Computed values

amorphous As57Te38.7Se4.3 by HSE06 (remark: a learned potential made the glass) => computed gap without tail states 1.392 eV
amorphous Ge25Si8Te40.9Se26.1 by HSE06 (remark: a learned potential made the glass) => computed gap without tail states 1.500 eV
amorphous Ge39Ga13Se48 by HSE06 (remark: a learned potential made the glass) => computed gap without tail states 1.885 eV
amorphous Ge31Sb21Se26.4Te21.6 by HSE06 (remark: a learned potential made the glass) => computed gap without tail states 1.364 eV
amorphous As33Si16Ge5Te46 by HSE06 (remark: a learned potential made the glass) => computed gap without tail states 1.514 eV
amorphous As15Ge10Sb10Te65 by HSE06 (remark: a learned potential made the glass) => computed gap without tail states 1.298 eV
amorphous Sb18As11Ge10Se61 by HSE06 (remark: a learned potential made the glass) => computed gap without tail states 2.174 eV
amorphous Sb21Si16Te56.7Se6.3 by r2SCAN+D3 (remark: a learned potential made the glass) => computed gap without tail states 1.253 eV
amorphous Si18Se82 by HSE06 (remark: a learned potential made the glass) => computed gap without tail states 2.542 eV
amorphous Si10Ge6S84 by HSE06 (remark: a learned potential made the glass) => computed gap without tail states 3.357 eV
amorphous As15S85 by HSE06 (remark: a learned potential made the glass) => computed gap without tail states 3.133 eV
amorphous As37Ga12Te28.1Se22.9 by HSE06 (remark: a learned potential made the glass) => computed gap without tail states 1.623 eV
amorphous Ge23Sb15Se43.4S18.6 by r2SCAN+D3 (remark: a learned potential made the glass) => computed gap without tail states 1.826 eV
amorphous Ga15Sb10Te75 by HSE06 (remark: a learned potential made the glass) => computed gap without tail states 1.268 eV
amorphous Ge16Sb12Ga11Se61 by HSE06 (remark: a learned potential made the glass) => computed gap without tail states 2.104 eV
amorphous Ge37Te63 by r2SCAN+D3 (remark: a learned potential made the glass) => computed gap without tail states 0.901 eV
amorphous Ga14As7Te79 by HSE06 (remark: a learned potential made the glass) => computed gap without tail states 1.245 eV
amorphous Ge32S68 by r2SCAN+D3 (remark: a learned potential made the glass) => computed gap without tail states 2.285 eV
amorphous Ge26Sb10As6Se33.6Te24.4 by HSE06 (remark: a learned potential made the glass) => computed gap without tail states 1.591 eV
amorphous Ge19Sb5Te66.9Se9.1 by r2SCAN+D3 (remark: a learned potential made the glass) => computed gap without tail states 0.977 eV
amorphous Ge31As12Se57 by HSE06 (remark: a learned potential made the glass) => computed gap without tail states 2.009 eV
amorphous As26Si20S54 by r2SCAN+D3 (remark: a learned potential made the glass) => computed gap without tail states 2.383 eV
amorphous Ge31Si16Ga5Te48 by r2SCAN+D3 (remark: a learned potential made the glass) => computed gap without tail states 1.129 eV
amorphous Ge15Se63.8S21.2 by HSE06 (remark: a learned potential made the glass) => computed gap without tail states 2.497 eV
amorphous Ge36Te64 by HSE06 (remark: a learned potential made the glass) => computed gap without tail states 1.187 eV
amorphous Sb17Si11Te50.4S21.6 by HSE06 (remark: a learned potential made the glass) => computed gap without tail states 1.556 eV
amorphous As28S72 by HSE06 (remark: a learned potential made the glass) => computed gap without tail states 2.829 eV